DFT results

electron-impact ion-pair formation from gas-phase SnF₂Br₂ giving SnF₂Br⁺ and Br⁻; ωB97M-V//ωB97X-D3(BJ) (remark: not checked against measurements); thermodynamic energy threshold E_thr at 0 K 9.00 eV
dissociative electron attachment to gas-phase GeHCl₂ yielding GeHCl⁻ + Cl; r²SCAN-D4//ωB97X-D3(BJ) (remark: not checked against measurements); thermodynamic energy threshold E_thr at 0 K 1.38 eV
gas-phase dissociative electron attachment e⁻ + HfCl2(OEt) → HfCl(OEt)⁻ + Cl; CCSD(T)//ωB97X-D3(BJ) (remark: not checked against measurements); thermodynamic energy threshold E_thr at 0 K 4.30 eV
gas-phase dissociative ionization e⁻ + SiH3(OMe) → SiH3⁺ + OCH3 + 2 e⁻; PBE0-D3(BJ)//ωB97X-D3(BJ) (remark: not checked against measurements); thermodynamic energy threshold E_thr at 0 K 12.62 eV
dissociative electron attachment to gas-phase CF₃SH producing CF₃⁻ and SH, parent molecule: trifluoromethanethiol; B2GP-PLYP-D3(BJ)//ωB97X-D3(BJ) (remark: not checked against measurements); thermodynamic energy threshold E_thr at 0 K 1.49 eV
gas-phase dissociative electron attachment e⁻ + Ru(EtCp)Et → Ru(EtCp)⁻ + C2H5; r²SCAN-D4//ωB97X-D3(BJ) (remark: not checked against measurements; a ground state's spin is unsure); thermodynamic energy threshold E_thr at 0 K 2.45 eV
gas-phase EI fragmentation pathway NbF₂Cl + e⁻ → NbFCl + F⁺ + 2e⁻; ωB97M-V//ωB97X-D3(BJ) (remark: not checked against measurements); thermodynamic energy threshold E_thr at 0 K 23.35 eV
the gas-phase ion-pair formation e⁻ + Me2SO2 → CH3SO2⁻ + CH3⁺ + e⁻, parent molecule: dimethyl sulfone; CCSD(T)//ωB97X-D3(BJ) (remark: not checked against measurements); thermodynamic energy threshold E_thr at 0 K 10.35 eV
gas-phase ion-pair formation e⁻ + Mg(NMe2)(OH) → Mg(NMe2)⁺ + OH⁻ + e⁻; r²SCAN-D4//ωB97X-D3(BJ) (remark: not checked against measurements; a ground state's spin is unsure); thermodynamic energy threshold E_thr at 0 K 9.56 eV
gas-phase dissociative electron attachment e⁻ + IrMe(CO)4 → Ir(CO)4⁻ + CH3; B2GP-PLYP-D3(BJ)//ωB97X-D3(BJ) (remark: not checked against measurements); thermodynamic energy threshold E_thr at 0 K -0.80 eV
the gas-phase dissociative electron attachment e⁻ + GeCl(OH)3 → Ge(OH)3 + Cl⁻; PBE0-D3(BJ)//ωB97X-D3(BJ) (remark: not checked against measurements); thermodynamic energy threshold E_thr at 0 K 0.53 eV
gas-phase ion-pair formation e⁻ + AlCpMe2 → AlMe2⁺ + Cp⁻ + e⁻; CCSD(T)//ωB97X-D3(BJ) (remark: not checked against measurements); thermodynamic energy threshold E_thr at 0 K 7.78 eV
electron-impact ion-pair formation from gas-phase NH₂Br giving NH₂⁺ and Br⁻; ωB97M-V//ωB97X-D3(BJ) (remark: not checked against measurements); thermodynamic energy threshold E_thr at 0 K 9.98 eV
gas-phase dissociative ionization e⁻ + PH2(NEtMe) → PH2 + NEtMe⁺ (rearranged) + 2 e⁻; r²SCAN-D4//ωB97X-D3(BJ) (remark: not checked against measurements); thermodynamic energy threshold E_thr at 0 K 7.81 eV
the gas-phase ion-pair formation e⁻ + SiF3(acac) → SiF3⁻ + acac⁺ (rearranged) + e⁻, acac: acetylacetonato; PBE0-D3(BJ)//ωB97X-D3(BJ) (remark: not checked against measurements); thermodynamic energy threshold E_thr at 0 K 10.69 eV
H⁻ formation from gaseous AsH₂(CF₃) by electron-induced ion-pair dissociation, leaving a rearranged AsH(CF₃)⁺ fragment; r²SCAN-D4//ωB97X-D3(BJ) (remark: not checked against measurements); thermodynamic energy threshold E_thr at 0 K 11.21 eV
dissociative electron attachment to gas-phase CrO₂Cl yielding CrOCl⁻ + O; r²SCAN-D4//ωB97X-D3(BJ) (remark: not checked against measurements; the double hybrid and the other functionals disagree); thermodynamic energy threshold E_thr at 0 K 3.28 eV
gas-phase dissociative electron attachment e⁻ + Hdmap → CH3CH(CH2)OH + NMe2⁻, parent molecule: 1-dimethylamino-2-propanol; r²SCAN-D4//ωB97X-D3(BJ) (remark: not checked against measurements); thermodynamic energy threshold E_thr at 0 K 2.63 eV
gas-phase dissociative electron attachment e⁻ + W(vinyl)F5 → WF5 + C2H3⁻; B2GP-PLYP-D3(BJ)//ωB97X-D3(BJ) (remark: not checked against measurements); thermodynamic energy threshold E_thr at 0 K 1.90 eV
CuF⁺ + CuF + 2e⁻ product channel of electron collisions with (CuF)2 in the gas phase; B2GP-PLYP-D3(BJ)//ωB97X-D3(BJ) (remark: not checked against measurements); thermodynamic energy threshold E_thr at 0 K 12.87 eV
gas-phase ion-pair formation e⁻ + SiEtF2 → SiEtF⁺ + F⁻ + e⁻; PBE0-D3(BJ)//ωB97X-D3(BJ) (remark: not checked against measurements); thermodynamic energy threshold E_thr at 0 K 10.36 eV
gas-phase DEA reaction SeO₂Cl₂ + e⁻ → SeOCl₂ + O⁻; r²SCAN-D4//ωB97X-D3(BJ) (remark: not checked against measurements); thermodynamic energy threshold E_thr at 0 K 0.81 eV
the gas-phase dissociative electron attachment e⁻ + TiF3(NMe2) → TiF3⁻ + NMe2; B2GP-PLYP-D3(BJ)//ωB97X-D3(BJ) (remark: not checked against measurements); thermodynamic energy threshold E_thr at 0 K 2.38 eV
gas-phase DEA reaction NFCl + e⁻ → NF + Cl⁻; CCSD(T)//ωB97X-D3(BJ) (remark: not checked against measurements); thermodynamic energy threshold E_thr at 0 K -1.58 eV
gas-phase EI fragmentation pathway CHFClI + e⁻ → CFClI + H⁺ + 2e⁻; r²SCAN-D4//ωB97X-D3(BJ); thermodynamic energy threshold E_thr at 0 K 17.41 eV
gas-phase ion-pair formation e⁻ + SnMe3(NCO) → SnMe2(NCO)⁺ + CH3⁻ + e⁻; B2GP-PLYP-D3(BJ)//ωB97X-D3(BJ) (remark: not checked against measurements); thermodynamic energy threshold E_thr at 0 K 9.88 eV
gas-phase DEA reaction HfCl₃(NCO) + e⁻ → HfCl₂(NCO) + Cl⁻; ωB97M-V//ωB97X-D3(BJ) (remark: not checked against measurements); thermodynamic energy threshold E_thr at 0 K 1.69 eV
the gas-phase dissociative electron attachment e⁻ + GaMe2(nBu) → GaMe2 + nBu⁻; B2GP-PLYP-D3(BJ)//ωB97X-D3(BJ) (remark: not checked against measurements); thermodynamic energy threshold E_thr at 0 K 3.16 eV
dissociative electron ionisation of an isolated AlCl(OH) molecule into AlCl⁺, neutral OH and 2 outgoing electrons; r²SCAN-D4//ωB97X-D3(BJ) (remark: not checked against measurements); thermodynamic energy threshold E_thr at 0 K 12.60 eV
the gas-phase dissociative electron attachment e⁻ + VOF → VF⁻ + O; ωB97M-V//ωB97X-D3(BJ) (remark: not checked against measurements); thermodynamic energy threshold E_thr at 0 K 5.34 eV
gas-phase DEA reaction CCl₂Br₂ + e⁻ → CClBr₂ + Cl⁻; ωB97M-V//ωB97X-D3(BJ) (remark: not checked against measurements); thermodynamic energy threshold E_thr at 0 K -0.65 eV
gas-phase DEA reaction Sn(O)H + e⁻ → SnH + O⁻; PBE0-D3(BJ)//ωB97X-D3(BJ) (remark: not checked against measurements); thermodynamic energy threshold E_thr at 0 K 2.19 eV